Calculated properties

Crystal  Symmetry  Case  Method  Energy of the first plasmon for the polarisation of highest conductivity or averaged over polarisations [eV]
tetragonal Al$_2$HgCa$_2$  No. 139  wavelength: 532, thickness: 10  PBEsol, for the best-conducting or the mean polarisation  10.99